Computed values

Task: estimate the HSE12s result for a (10-10)-oriented surface of ruthenium monoboride (space group P6<sub>3</sub>/mmc) (9.8 Å thick).
Answer: calculated E<sub>gap</sub> 0.00 eV

Task: estimate the GGA-PBEsol result for a (010)-oriented surface of CsAsH<sub>2</sub> (space group Cm) (14.8 Å thick).
Answer: calculated E<sub>gap</sub> 1.73 eV

Q: What does HISS give for Au2Ag7Ga2 (space group C2/m)?
A: The calculated E<sub>gap</sub> is 0.00 eV.

Q: What does HSE give for a (110)-oriented surface of Fe<sub>2</sub>Sc<sub>3</sub>Mg (space group P4/mmm) (6.6 Å thick)?
A: The calculated E<sub>gap</sub> is 0.00 eV.

Task: estimate the r²SCAN+rVV10 result for a (110)-oriented surface of ZnFe (space group P4/mmm) (5.4 Å thick).
Answer: calculated E<sub>gap</sub> 0.00 eV

Task: estimate the HSE result for LaCoN3 (space group C2/m).
Answer: calculated E<sub>gap</sub> 1.39 eV

Q: What does HSE give for the (010) surface of La3Pd2Au3 (space group Cmcm) (10.5 Å film)?
A: The calculated E<sub>gap</sub> is 0.00 eV.

Q: What does HSE give for a (100)-oriented surface of NiCaSi<sub>3</sub> (space group I4mm) (4.0 Å thick)?
A: The calculated E<sub>gap</sub> is 0.00 eV.

Task: estimate the vdW-DF-cx result for Sc2IrRhPt2Zn2 (space group P-4m2).
Answer: calculated E<sub>gap</sub> 0.00 eV

Task: estimate the r²SCAN result for a (110)-oriented surface of Pd<sub>2</sub>ZrMg (space group Fm-3m) (9.2 Å thick).
Answer: calculated E<sub>gap</sub> 0.00 eV

Task: estimate the HSEsol result for Ti<sub>4</sub>SiC<sub>2</sub>S (space group P-6m2).
Answer: calculated E<sub>gap</sub> 0.00 eV

Task: estimate the r²SCAN result for a (010)-oriented surface of HgK<sub>2</sub>Te<sub>2</sub> (space group C2/m) (3.5 Å thick).
Answer: calculated E<sub>gap</sub> 2.20 eV